germanium (Ge), substitutional vanadium impurity, q = -1, spin state 2S = 2 by DFT-HSE06 (remark: from a small supercell, whose images affect the defect strongly) -> d_V–Ge (4 nearest Ge) 2.47 Å, force constant k of the V–Ge stretch (4 nearest Ge atoms) 8.0 eV/Å²
a-SiO2 functionalized with OH at 4.1 groups/nm², O atom (in C4H11O3Si; bonded to C and Si; accepting an H bond from O) of the adsorbed product of the step O-Si(OEt)3* + H2O → O-Si(OH)(OEt)2* + EtOH (earlier: Si(OEt)4 binds at O-H and loses OEt as EtOH), areal coverage of 0.69 per square nanometer by HSE06 ΔSCF on r2SCAN+rVV10 geometries (remark: its lab check passed, but had no case like this; one small patch, and a learned potential made the glass; the surface is metastable, as it has a lower form; the product may have lower forms) -> O 1s XPS binding energy referred to the vacuum level of the surface before adsorption and calibrated to a single measured peak 538.07 eV, ΔBE(O 1s) vs. the substrate peak -0.10 eV